First-principles data

When the band of the antisymmetric deformation of CH3 bonded to Si (6 modes per cell) at the reacting site before the step O-SiMe3* + SiCl4 → O-SiCl3* + SiMe3Cl (earlier: SiMe3(NMe2) binds at O-H and loses NMe2 as HNMe2) on α-cristobalite SiO2(101) with 4.9 single silanols per nm² (1.6 nm² cell) is calculated with r2SCAN+rVV10 (remark: such values missed their lab check in r2SCAN+rVV10), the position of the band's lowest-lying mode in the harmonic approximation is 1434 cm-1, the max. harmonic freq. in the band is 1465 cm-1, the harmonic vibrational frequency for an electric field normal to the surface is 1460 cm-1 and the harmonic vibrational frequency (E ∥ surface) is 1448 cm-1.